DFT results

Within ωB97M-V//ωB97X-D3(BJ), gaseous BMe2(AsH3) (name: (arsine)dimethylboron) is found to have a B 2p contribution to the hole orbital after ionisation without geometry relaxation of 48 %, a H 1s contribution to the hole orbital after ionisation without geometry relaxation of 30 %, an As 4p contribution to the hole orbital after ionisation without geometry relaxation of 9 %, a proportion of the orbital vacated on vertical ionisation lying outside the occupied shells of the free atoms of 10 % and an RMS radius of the orbital vacated by vertical ionization of 2.0 Å.

gaseous BCl(NH2) (name: amidochloroboron) was studied in ωB97M-V//ωB97X-D3(BJ), where its B 2p contribution to the hole orbital after ionisation without geometry relaxation equals 39 %, its B 2s contribution to the hole orbital after ionisation without geometry relaxation equals 28 %, its Cl 3p contribution to the hole orbital after ionisation without geometry relaxation equals 16 %, its H 1s contribution to the hole orbital after ionisation without geometry relaxation equals 6 %, its proportion of the orbital vacated on vertical ionisation lying outside the occupied shells of the free atoms equals 9 % and its RMS radius of the orbital vacated by vertical ionization equals 1.5 Å.

Within ωB97M-V//ωB97X-D3(BJ), gaseous BEtCl (name: chloro(ethyl)boron) is found to have a B 2p contribution to the hole orbital after ionisation without geometry relaxation of 49 %, a B 2s contribution to the hole orbital after ionisation without geometry relaxation of 19 %, a Cl 3p contribution to the hole orbital after ionisation without geometry relaxation of 14 %, a C 2p contribution to the hole orbital after ionisation without geometry relaxation of 7 %, a proportion of the orbital vacated on vertical ionisation lying outside the occupied shells of the free atoms of 8 % and an RMS radius of the orbital vacated by vertical ionization of 1.6 Å.

gaseous BH(AsH3) (name: (arsine)hydridoboron) was studied in ωB97M-V//ωB97X-D3(BJ) (remark: a ground state's spin is unsure; a species has a lower, rearranged form), where its B 2p contribution to the hole orbital after ionisation without geometry relaxation equals 71 %, its H 1s contribution to the hole orbital after ionisation without geometry relaxation equals 15 %, its As 4p contribution to the hole orbital after ionisation without geometry relaxation equals 4 %, its proportion of the orbital vacated on vertical ionisation lying outside the occupied shells of the free atoms equals 9 % and its RMS radius of the orbital vacated by vertical ionization equals 1.7 Å.

Within ωB97M-V//ωB97X-D3(BJ), gaseous BF2(NH3) (name: amminedifluoroboron) is found to have a B 2p contribution to the hole orbital after ionisation without geometry relaxation of 36 %, a B 2s contribution to the hole orbital after ionisation without geometry relaxation of 28 %, a F 2p contribution to the hole orbital after ionisation without geometry relaxation of 14 %, a H 1s contribution to the hole orbital after ionisation without geometry relaxation of 6 %, a proportion of the orbital vacated on vertical ionisation lying outside the occupied shells of the free atoms of 12 % and an RMS radius of the orbital vacated by vertical ionization of 1.6 Å.

gaseous BCl2(NH3) (name: amminedichloroboron) was studied in ωB97M-V//ωB97X-D3(BJ), where its B 2p contribution to the hole orbital after ionisation without geometry relaxation equals 40 %, its Cl 3p contribution to the hole orbital after ionisation without geometry relaxation equals 22 %, its B 2s contribution to the hole orbital after ionisation without geometry relaxation equals 17 %, its H 1s contribution to the hole orbital after ionisation without geometry relaxation equals 5 %, its proportion of the orbital vacated on vertical ionisation lying outside the occupied shells of the free atoms equals 13 % and its RMS radius of the orbital vacated by vertical ionization equals 1.7 Å.

Within ωB97M-V//ωB97X-D3(BJ), gaseous BMe(OEt) (name: ethoxo(methyl)boron) is found to have a B 2p contribution to the hole orbital after ionisation without geometry relaxation of 46 %, a B 2s contribution to the hole orbital after ionisation without geometry relaxation of 23 %, an O 2p contribution to the hole orbital after ionisation without geometry relaxation of 9 %, a H 1s contribution to the hole orbital after ionisation without geometry relaxation of 6 %, a C 2p contribution to the hole orbital after ionisation without geometry relaxation of 4 % and a proportion of the orbital vacated on vertical ionisation lying outside the occupied shells of the free atoms of 9 %.

Within ωB97M-V//ωB97X-D3(BJ), gaseous BMeBr (name: bromo(methyl)boron) is found to have a B 2p contribution to the hole orbital after ionisation without geometry relaxation of 44 %, a B 2s contribution to the hole orbital after ionisation without geometry relaxation of 20 %, a Br 4p contribution to the hole orbital after ionisation without geometry relaxation of 17 %, a H 1s contribution to the hole orbital after ionisation without geometry relaxation of 6 %, a proportion of the orbital vacated on vertical ionisation lying outside the occupied shells of the free atoms of 9 % and an RMS radius of the orbital vacated by vertical ionization of 1.6 Å.

gaseous BH2(CO) (name: carbonyldihydridoboron) was studied in ωB97M-V//ωB97X-D3(BJ), where its B 2p contribution to the hole orbital after ionisation without geometry relaxation equals 41 %, its C 2p contribution to the hole orbital after ionisation without geometry relaxation equals 27 %, its O 2p contribution to the hole orbital after ionisation without geometry relaxation equals 22 %, its proportion of the orbital vacated on vertical ionisation lying outside the occupied shells of the free atoms equals 9 % and its RMS radius of the orbital vacated by vertical ionization equals 1.5 Å.

gaseous BH (name: boron monohydride) was studied in ωB97M-V//ωB97X-D3(BJ), where its B 2p contribution to the hole orbital after ionisation without geometry relaxation equals 44 %, its B 2s contribution to the hole orbital after ionisation without geometry relaxation equals 39 %, its H 1s contribution to the hole orbital after ionisation without geometry relaxation equals 10 %, its proportion of the orbital vacated on vertical ionisation lying outside the occupied shells of the free atoms equals 6 % and its RMS radius of the orbital vacated by vertical ionization equals 1.3 Å.